DFT results

r2SCAN meta-GGA gives AuFe₄Ti₅ in P4/mmm a mean Bader charge (Ti) of 1.24 e, a mean Bader charge (Fe) of -1.23 e and a mean Bader charge (Au) of -1.27 e.

r2SCAN meta-GGA gives Hf₂GeSi in P2₁/m an interband ε2 (0.5 eV) of 72, an interband ε2 (0.75 eV) of 55, an interband ε2 (1 eV) of 37, an interband ε2 (1.25 eV) of 31, an interband ε2 (1.5 eV) of 26 and an interband ε2 (2 eV) of 20.

r2SCAN+rVV10 predicts that BaGeP in P21/m has a mean Bader charge (Ba) of 1.36 e, a mean Bader charge (Ge) of -0.13 e and a mean Bader charge (P) of -1.24 e.

r2SCAN meta-GGA predicts that NiGe2P3 in Imm2 has a unscreened plasma energy of free electrons of 3.27 eV, a least unscreened plasma energy over polarisations of 2.80 eV, a lowest plasmon of 18.87 eV, a sunlight absorbed by an opaque piece of 56 %, a daylight through a 10 nm film of 29 % and a width of hyperbolic range of 0.03 eV.

r2SCAN+rVV10 gives PdPrSb₂ in P4/nmm a colour CIELAB (L*) of 72, a colour CIELAB (a*) of 8, a colour CIELAB (b*) of -1 and a colour CIELAB (C*) of 8.

r2SCAN meta-GGA gives Co₅TbP₃ in Pnma a net moment without 4f moments of 0.00 μB per formula unit.

r2SCAN meta-GGA predicts that AlInSr₂O₅ in Cmc2₁ has an electrons per atom (filled shells, O 2p) of 5.2 and a band centre from the valence band top (filled shells, O 2p) of -1.55 eV.

r2SCAN meta-GGA gives NiHfP in P6₃/mmc a states at the Fermi level of 0.50 per eV per atom.

r2SCAN+U predicts that CoNiY₂O₆ in R3̄ has a field gradient Vzz (Y) of 10.7 ×10²¹ V/m², a field gradient's asymmetry (Y) of 0.00, a field gradient Vzz (Ni) of 0.104 ×10²¹ V/m², a field gradient's asymmetry (Ni) of 0.00, a quadrupole coupling size (Ni) of 0.408 MHz and a highest NQR line (Ni) of 0.204 MHz.

r2SCAN meta-GGA predicts that IrRhCaP₂ in P3₂21 has a r2SCAN gap without the coupling of 0.39 eV.

r2SCAN+U predicts that UCaRbCl₆ in P3̄1c has a nearest neighbours (Ca–Cl) of 2.74 Å, a nearest neighbours (U–Cl) of 2.78 Å and a nearest neighbours (Rb–Cl) of 3.32 Å.

r2SCAN meta-GGA gives BiSc2WO8 in Cmmm an absorption of a small sphere in water (400 to 700 nm) of 6.6 μm²/μm³ and an absorption of a small sphere in water (700 to 1350 nm) of 13 μm²/μm³.